| Formula | Functional | Remark | Energy of a form that breaks surface bonds, relative to the lowest intact form [eV] |
|---|---|---|---|
| 5 Ir atoms clustered on an α-cristobalite SiO2(101) surface having 4.9 single surface hydroxyls (one OH per Si) per nm² | r²SCAN+rVV10 | this method missed its lab check; reactions weren't searched for, so a lower one may exist | -1.11 |
| Ir_2 on TiN(111) whose next N layer is fully replaced by NH | r²SCAN+rVV10 | an idealized termination; this method missed its lab check; reactions weren't searched for, so a lower one may exist | -2.27 |